{"compound": "monoclinic ZrO2", "space_group": "P21/c", "system": "Cl on O's site next to Si on Zr's site, charge -1, on the O site with 3 Zr at 2.05 to 2.16 Å", "method": "r²SCAN", "remark": "such values missed their lab check", "O 1s XPS binding energy shift from the pristine host (initial-state approximation, one atom 1.9 Å away from the defect center) [eV]": 0.36, "O 1s XPS binding energy shift from the pristine host (initial-state approximation, one atom 2.4 Å away from the defect center) [eV]": 0.33, "O 1s XPS binding energy shift from the pristine host (initial-state approximation, one atom 2.5 Å away from the defect center) [eV]": -0.71, "O 1s binding energy shift from the defect-free crystal in the initial-state approximation, for one atom 3.0 Å from the defect centre (lower value of 2 site types at this distance) [eV]": -0.94, "initial-state O 1s core-level binding energy shift relative to the pristine crystal for an atom 3.0 Å from the defect center (higher value of 2 inequivalent site types at that distance) [eV]": -0.65, "O 1s XPS binding energy shift from the pristine host (initial-state approximation, one atom 3.1 Å away from the defect center) [eV]": 0.80}
{"compound": "gas-phase dissociative ionization e⁻ + SiH2(NMe2)2 → SiH2(NMe2) + NMe2⁺ (rearranged) + 2 e⁻", "method": "r2SCAN-D4//ωB97X-D3(BJ)", "remark": "not checked against measurements", "thermodynamic threshold (T = 0 K) [eV]": 9.57}
{"compound": "amorphous GaZnO_x (Ga/Zn = 5/1)", "system": "O atom (bonded to 2 Ga and 1 Zn; 3.72 Å from the defect) at an O vacancy holding two H (charge +2; as one H on metal and a hydroxyl; the missing O was bonded to 3 Ga; nearest metals Ga at 1.8 Å, Ga at 2.0 Å, Ga at 2.2 Å, Ga at 3.1 Å and Zn at 3.6 Å)", "method": "r²SCAN", "remark": "not checked against measurements; a learned potential made the glass; without the cell's charged background, about 0.2 eV higher per unit of positive charge; with the core hole its sign may differ", "initial-state ΔBE(O 1s) vs. the O mean in the defect-free film [eV]": -0.23, "defect-induced initial-state shift in the O 1s binding energy of the same atom [eV]": 0.16}
{"compound": "Al(CH3)Cl2 adsorbed on Al/Cu-terminated θ-CuAl2(101)", "method": "rev-vdW-DF2", "remark": "this method missed its lab check on binding energies", "harmonic Gibbs free energy of adsorption at 10 Pa and 200 °C [eV]": -0.12, "harmonic Gibbs free energy of adsorption at 10 Pa and 300 °C [eV]": 0.14, "harmonic Gibbs free energy of adsorption at 10 Pa and 400 °C [eV]": 0.39}